CsLiP2O6 in Fdd2, orthorhombic; r2SCAN shifted to the HSE06 gap; absorption threshold for vertical transitions at α = 1 μm⁻¹ 8.16 eV; computed E_onset − Eg 0.88 eV; absorption threshold for vertical transitions at α = 10 μm⁻¹ 9.14 eV; optical absorption coefficient for vertical transitions at a wavelength of 589 nm 0.00 per μm; η_max of an ideal 0.5 μm thick solar cell (direct transitions only) 0.0 %
NdSmBr3 in C2/m, monoclinic; r2SCAN+rVV10 (remark: 4f levels left out); hull distance 0.0 meV per atom; theoretical density 5.66 g/cm³
Mg3IrPd2In3 in P-62m, hexagonal; r2SCAN; number of 5d electrons per iridium atom in filled states 8.3; Ir 5d-band center vs. EF (occupied states) -2.57 eV; number of 4d electrons per palladium atom in filled states 9.5; Pd 4d-band center vs. EF (occupied states) -3.02 eV; number of 5s electrons per indium atom in filled states 1.3; In 5s-band center vs. EF (occupied states) -5.97 eV
VMo5Cr4 in P4/mmm, tetragonal; r2SCAN; ε″ (interband, 3 eV) 29; ε″ (interband, 5 eV) 14